Computed values

* amorphous In-Ga-O with In:Ga = 1:1, O atom (bonded to 1 In and 2 Ga; 2.63 Å from the defect) at an O vacancy holding one H (charge +1; as H on metal; the missing O was bonded to 3 In and 1 Ga; nearest metals Ga at 1.9 Å, In at 2.3 Å, In at 2.6 Å, In at 2.7 Å and Ga at 3.6 Å): HSE06 on r2SCAN geometries (remark: such values missed their lab check; a learned potential made the glass) quadrupole coupling C_Q of ¹⁷O 4.65 MHz
* aqueous Si-N scission with the HF/H<sub>3</sub>O⁺ pair as the etchant (Si(OH)<sub>3</sub>-NHSi(CH<sub>3</sub>)<sub>3</sub> cluster for SiCN), 3 extra explicit H2O, [preassociated etchant] = 1 M, associative mechanism: ωB97M-V/SMD//B3LYP-D4 (remark: this method missed its lab check; ωB97M-V's Si-N barriers are far below those from measured etch rates) Gibbs energy barrier at 25 °C (largest rise from the reactants or any minimum reached first) 30.6 kJ/mol, log10 of the Eyring rate per bond in s⁻¹ (25 °C, 1 mol/L of preassociated etchant) 7.4
* an O vacancy near the interface of amorphous SiO2 on β-Ga2O3(-201), 5.1 Å into the amorphous SiO2 from interface 1, total charge 0, reaction: Si-Si + a free H atom → Si• + H-Si, or a bridge of H: RPBE + transition-state theory with a kT/h prefactor (remark: one path at one site in one model; not checked against measurements) log10 of the zero-point-corrected reverse rate per second (at 125 °C) 0.4, log10 of the zero-point-corrected reverse rate per second (at 400 °C) 5.7
* NH<sub>2</sub>/H-terminated Si(100)-(2×1) (one of each per dimer, all NH<sub>2</sub> on the same side of the dimer row), O atom (in CH2O2; bonded to C, and to Si of the surface) of reacted HCOOH (inserted into a surface Si-Si bond), adsorption density 0.85 nm⁻²: r2SCAN ΔSCF on r2SCAN+rVV10 geometries (remark: other products may be lower) core-level O 1s binding energy (from the vacuum level of the adsorbate-free surface, calibrated to one measured line) 535.93 eV
* reaction Ru(chd)(CO)3* → Ru(chd)(CO)2* + CO* on Al-terminated RuAl(100) precovered with 4.3 C2H5 per nm², 1.61 nm² cell, chd: 1,3-cyclohexadiene: rev-vdW-DF2 (remark: this method missed its lab check on clean surfaces' barriers; the saddle has no imaginary mode on a rigid slab; DFT didn't follow the whole path) activation barrier from the adsorbed reactant 1.25 eV, energy of the transition state relative to the gas-phase reactant 0.59 eV, energy of the transition state less that on the clean surface, both relative to the gas 1.51 eV
* amorphous Ga-Zn-O with Ga:Zn = 1:5, Zn atom (bonded to 5 O; 3.12 Å from the defect) at an O vacancy (charge 0; the missing O was bonded to 4 Zn; nearest metals Zn at 1.6 Å, Zn at 1.7 Å, Zn at 1.9 Å, Zn at 2.4 Å and Zn at 3.1 Å): HSE06 on r2SCAN geometries (remark: such values missed their lab check; a learned potential made the glass) quadrupole coupling C_Q of ⁶⁷Zn -15.3 MHz
* aqueous reaction H2O + C2H8O2Si2 (SMILES O[Si]1(O)C[SiH2]C1) → Si(OH)3(CH2SiH2CH3), un-ionized molecules at 1 M in pure water, without explicit solvation: PBE0-D3(BJ)/SMD//B3LYP-D4 (remark: checked against only a few measurements) Gibbs energy of reaction at 25 °C -143.6 kJ/mol
* clean Al(111) single-crystal surface, ordered monolayer of the carboxylic acid C12H24O3 (R-COOH → RCOO* + ½ H2, R = 11-hydroxyundecyl), 4.84 × 10¹⁴ molecules/cm², 1 per cell: rev-vdW-DF2 (remark: not checked against measurements) work function of the uncoated surface 4.32 eV
* amorphous In-Ga-O with In:Ga = 1:5, O atom (bonded to 1 In and 2 Ga; 3.77 Å from the defect) at interstitial H (charge -1; as a hydroxyl; nearest metals Ga at 2.4 Å, Ga at 2.7 Å, In at 2.7 Å, Ga at 2.8 Å and In at 3.2 Å): r2SCAN (remark: not checked against measurements; a learned potential made the glass; it may ionize in a larger cell; metals trap two of the electrons, and in HSE06 such forms are almost never as stable as charge +1; without the cell's charged background, about 0.2 eV higher per unit of positive charge; with the core hole its sign may differ) initial-state O 1s binding-energy shift (relative to its element's mean in the defect-free film) -0.23 eV, initial-state O 1s binding-energy shift (relative to the same atom without the defect) -0.05 eV
* one Rh atom filling a monovacancy 1.8 Å beneath the Cu(100) surface: RPBE on rescaled rev-vdW-DF2 geometries (remark: the same calculation in rev-vdW-DF2 missed its lab check on pure metals) substitution energy (Rh taken from solid Rh, Cu returned to solid Cu) 0.00 eV, segregation energy (from the like site 5.4 Å deep, negative if this site is favored) 0.05 eV
* Ni<sub>2</sub>Si (Pnma), Si<sub>i</sub> center: RPBE (remark: the same calculation in r2SCAN missed its lab check on diffusion in compounds; its lowest form is Si on Ni's site plus Ni interstitial) saddle-point energy relative to the unreconstructed defect (along a) 0.37 eV
* an intermediate of the gas-phase reaction Hf(CH3O)(MeCp)2(CH3) + SiH(NH2)3 → HfH(MeCp)2(CH3) + Si(NH2)3(OCH3), singlet, with both the old and the new bonds; second reactant: a molecular model of a hydride on nitride; surface modeled: silicon nitride: ωB97M-V//ωB97X-D3(BJ) (remark: not checked against measurements) enthalpy at 298 K relative to the separated reactants 6.7 kJ/mol
* amorphous In-Ga-Zn oxide (In:Ga:Zn = 5:1:3), In atom (neighbours O at 2.04, 2.09, 2.10, 2.15 and 2.15 Å; nearest metal In at 3.08 Å; 2.69 Å from the defect) at an O vacancy with one H 2.3 Å away (charge 0; as H on metal; the missing O was bonded to 3 In and 1 Zn; the metals nearest to the vacant site are In at 1.9 Å, In at 2.0 Å, In at 2.7 Å, Zn at 2.7 Å and In at 3.4 Å): HSE06 on r2SCAN geometries (remark: a learned potential made the glass; the structure isn't a minimum in HSE06; this form is never the stable one in HSE06) net s spin on the atom (in its PAW sphere) -0.001 electrons, net p spin on the atom (in its PAW sphere) -0.001 electrons, net d spin on the atom (in its PAW sphere) 0.001 electrons
* In-Ga-Zn oxide (amorphous, 4:2:3 metal atomic ratio), In atom (neighbours O at 2.06, 2.07, 2.10, 2.15 and 2.34 Å; nearest metal Ga at 2.97 Å; 4.13 Å from the defect) at an O vacancy with one H 3.1 Å away (charge 0; as H on metal; the missing O was bonded to 1 In, 1 Ga and 2 Zn; the metals nearest to the vacant site are Zn at 1.9 Å, In at 2.2 Å, In at 2.4 Å, Ga at 2.7 Å and Ga at 3.4 Å): HSE06 on r2SCAN geometries (remark: not checked against measurements; a learned potential made the glass; it may ionize in a larger cell; this method's Ga and In couplings were 30 to 70% too small in two measured radicals; the isotropic part lacks core polarization; this form is never the stable one in HSE06) isotropic ¹¹⁵In hyperfine coupling 121 MHz, principal ¹¹⁵In hyperfine value (smallest in size) 117 MHz, principal ¹¹⁵In hyperfine value (middle in size) 118 MHz, principal ¹¹⁵In hyperfine value (largest in size) 128 MHz
* initially unpassivated niobium (110) surface with iodine adsorbed to an areal density of 1.1 atoms/nm², cell area 0.92 nm²: r2SCAN+rVV10 mean Bader charge before the modification (surface Nb bonded to 1 I of the added atoms) -0.10 e, mean Bader charge after the modification (surface Nb bonded to 1 I of the added atoms) 0.07 e, mean length of the intact back bonds to Nb before the modification (surface Nb bonded to 1 I of the added atoms) 2.827 Å, mean length of the intact back bonds to Nb after the modification (surface Nb bonded to 1 I of the added atoms) 2.856 Å
* gas-phase reaction Ir(allyl)(CO)3 → Ir(CO)3 + allyl: a collision-limit estimate on CCSD(T)//PBE0-D3(BJ) (remark: not checked against measurements; the program warned about an electronic state) log10 of an upper bound on the high-pressure rate constant in s⁻¹ (400 °C) -1.1